DFT results

formula  symmetry  system  method  remark  result
monoclinic Ag2AcScSe4  No. 10  -  HSE06  -  calculated band gap 1.90 eV
orthorhombic InGa2AlP4  No. 25  -  PBEsol  -  formation energy -0.39 eV per atom
trigonal Ba3SrTaNbO9  No. 156  -  r2SCAN  doubtful: the cell and its end members may not have kept one structure  energy of mixing from Ba3SrTa2O9 and Ba3SrNb2O9 in the P-3m1 structure -0.216 meV/atom
orthorhombic LiGaSi2O6  No. 21  -  HSE06  -  density 2.838 g/cm³; mean distance to the nearest neighbour 1.668 Å; lattice constant a 5.303 Å; lattice constant b 9.198 Å; lattice constant c 5.490 Å; mean distance from the Ga site to its 4 nearest neighbours 1.824 Å
Mg2STe  R3m  +4.5% shear strain between [1-100] and [0001]  r2SCAN  -  mean distance to the nearest neighbour 2.559 Å; shortest distance from Te to its first shell of neighbours 2.712 Å; longest distance from Te to its first shell of neighbours 2.789 Å
tetragonal Na2CuAsS4  No. 121  -  HISS  -  calculated smallest direct gap 2.698 eV
rhombohedral B2Al3P2As3  No. 160  -  PBEsol  -  calculated smallest direct gap 0.435 eV
TaNbCu3Al3  P4mm  -  LDA  -  density of states within about 0.2 eV of the Fermi level 0.511 states/eV per atom